Computed values

compound  symmetry  case  method  remark  result
Ca3MgN  Pm-3m, #221  O_N center, 1 in every 7 substituted  GGA-PBEsol  -  density of states N(E) averaged over approximately EF ± 0.4 eV 0.668 states/eV per atom
VSnS2Se2  Pm, #6  Bi_Sn center (next to 1 S and 5 Se), 12.5% Bi doping  BEEF-vdW  doubtful: the cells may differ in a second way, such as a distortion that only some of them made, so their differences needn't come from the stated change  density of states N(E) averaged over approximately EF ± 0.4 eV 0.485 states/eV per atom; electron spin polarization in an energy window around EF 43.56 %; net spin magnetic moment per cell 5.829 μB; largest local spin magnetic moment μ_spin 1.296 μB
Sr2Pd6Cu3Ag  P-6m2, #187  -  GGA-PBEsol  -  density of states N(E) averaged over approximately EF ± 0.4 eV 0.489 states/eV per atom; mixing energy relative to SrPd3Cu2 and SrPd3Ag2 in the P6/mmm structure 11.03 meV per atom
In5GaN5Sb  P3m1, #156  -  mBEEF  -  density of states N(E) averaged over approximately EF ± 0.4 eV 0.100 states/eV per atom